formula  space group  system  method  energy of the cheapest swap of Mg and Mo [eV]
MgMn2Mo3O12  P2/c  elements: Mg and Mo  r2SCAN+U  3.96